thermal ALD of RuAl on Al-terminated RuAl(100) from Ru(C6H6)(chd), then AlCl3, then H2, doses: 10 Pa for 2 s then 100 Pa for 10 s then 100 Pa for 10 s, with 5 s purges, chd: 1,3-cyclohexadiene
functional: a mean-field microkinetic model on RPBE//rev-vdW-DF2 (worse than guessing on published processes)
remark: this model missed its lab check; growth from the precursor alone may be false; the model has no sink for the precursor's carbon, so any that stays limits growth; no growth of RuAl; that may be false, as this functional puts deposition too far uphill; not yet steady
net per-cycle Al growth at 400 °C: -0.045 atoms/nm²
net per-cycle Ru growth at 400 °C: 0.00 atoms/nm²

thermal ALD of RhAl on Al/Rh-terminated RhAl(110) from RhF6, then AlI3, then H2, doses: 10 Pa for 2 s then 100 Pa for 10 s then 100 Pa for 10 s, with 5 s purges
functional: a mean-field microkinetic model on rev-vdW-DF2 (worse than guessing on published processes)
remark: this model missed its lab check; saturation is unsure, as dense layers rebuild the surface; by-products leave only because the model's crowding weakens their binding; self-limited growth; not yet steady
net per-cycle Al growth at 200 °C: 0.62 atoms/nm²
net per-cycle Rh growth at 200 °C: 0.62 atoms/nm²

TaCl₅/AlH(CH₃)₂ thermal ALD of Al₃Ta (TaCl₅ dosed first) on Al-terminated Al₃Ta(110), doses: 10 Pa for 2 s then 100 Pa for 10 s, with 5 s purges
functional: a mean-field microkinetic model on r2SCAN+rVV10//rev-vdW-DF2 (worse than guessing on published processes)
remark: this model missed its lab check; saturation is unsure, as dense layers rebuild the surface; no growth of Al3Ta, with solid TaC favoured; that may be false, as this functional puts deposition too far uphill
net per-cycle Al growth at 100 °C: 0.00 atoms/nm²
net per-cycle Ta growth at 100 °C: 0.00 atoms/nm²

thermal ALD of Al3Sc on Al/Sc-terminated Al3Sc(111) from ScCp3, then AlI3, then H2, doses: 10 Pa for 2 s then 100 Pa for 10 s then 100 Pa for 10 s, with 5 s purges
functional: a mean-field microkinetic model on optB88-vdW//rev-vdW-DF2 (worse than guessing on published processes)
remark: this model missed its lab check; the precursor already loosens a ligand as it lands; the model has no sink for the precursor's carbon, so any that stays limits growth; no growth of Al3Sc, with solid C favoured; that may be false, as this functional puts deposition too far uphill; not yet steady
net per-cycle Al growth at 200 °C: -0.048 atoms/nm²
net per-cycle Sc growth at 200 °C: -0.016 atoms/nm²